First-principles data

| crystal | space group | system | functional | remark | maximum zone-center phonon frequency (no LO-TO splitting) [cm-1] |
|---|---|---|---|---|---|
| beta-Nb$_2$N | - | - | PBEsol | without LO-TO splitting | 599 |
| Ag5 Pd1 | No. 155 | lattice fixed to that of Ag$_5$In | PET-MAD-S 1.6 (machine-learned potential) | without LO-TO splitting | 143 |